Computed values

compound, method, remark, "intrinsic activation energy of the surface step, from the adsorbed reactant [eV]"
the reaction RuO* → Ru* + O* on Al-terminated RuAl(100), optB88-vdW//rev-vdW-DF2, the same calculation in rev-vdW-DF2 missed its lab check; the program warned about an electronic state, 0.51
SiHCH₃* ⟶ CH₃* + SiH* dissociation on the mixed Ru/Si-terminated (110) facet of RuSi (CsCl type), optB88-vdW//rev-vdW-DF2, the same calculation in rev-vdW-DF2 missed its lab check, 1.01